Calculated properties

With rev-vdW-DF2, we obtain for adsorbed CF2C(O)O on Ir(111) with preadsorbed O at 5.8 atoms/nm² (1.03 nm² cell) a sum of net atomic Bader charges over the adsorbate of -0.72 e, a work function change upon adsorption, ΔΦ of 0.23 eV and a highest harmonic vibrational frequency of the adsorbate of 1356 cm^-1.

Calculations on a Ga atom (bonded to 4 O; 3.32 Å from the defect) at interstitial H (charge -1; as a hydroxyl; nearest metals Ga at 2.5 Å, Ga at 2.5 Å, Ga at 2.7 Å, Ga at 3.2 Å and Ga at 3.2 Å) in glassy Ga2O3 with LAK on r2SCAN geometries (remark: such values missed their lab check; a learned potential made the glass; metals trap two of the electrons) yield a ⁷¹Ga NMR quadrupolar coupling parameter C_Q of -11.6 MHz.

With detailed balance with unit sticking on r2SCAN+rVV10//rev-vdW-DF2, we obtain for CH3CH2CHCH2* on Rh(100) (remark: the same calculation in rev-vdW-DF2 missed its lab check on binding energies) a desorption rate constant at 200 °C, log10(k/s⁻¹) of -2.1, a desorption rate constant at 300 °C, log10(k/s⁻¹) of 1.2 and a desorption rate constant at 400 °C, log10(k/s⁻¹) of 3.6.

With r2SCAN+rVV10, we obtain for a surface Mo atom (bonded to 2 O and 10 Mo, and to C of the adsorbate; 1.1 Å below the adsorbate-free surface's top heavy atom) beside the adsorbed product of the step InMe3 → InMe2* + Me* on Mo(110), with half a layer of O in threefold hollows (2×1) (coverage 0.89 per nm²) (remark: the product may have lower forms) a distance from Mo to its nearest bonded O neighbour of 2.05 Å, a length of the longest molybdenum–oxygen bond of 2.16 Å, a minimum Mo–Mo bond length of 2.61 Å, a length of the longest molybdenum–molybdenum bond of 3.18 Å and a Mo(surface)-C(adsorbate) bond distance of 2.45 Å.